Computed values

We ran r2SCAN+rVV10 on 1L CuLaP2S6 (CuInP2S6 prototype) (uniform polarization reversal at fixed lattice, starting with the dipole pointing down, s is the path length over all atoms) (remark: not checked against measurements) and found that its z_cation − z_mid at s = 0.28 Å is 1.08 Å, its z_cation − z_mid at s = 0.56 Å is 0.85 Å, its z_cation − z_mid at s = 0.84 Å is 0.62 Å, its z_cation − z_mid at s = 1.14 Å is 0.38 Å, its z_cation − z_mid at s = 1.43 Å is 0.18 Å and its z_cation − z_mid at s = 1.7 Å is 0.00 Å.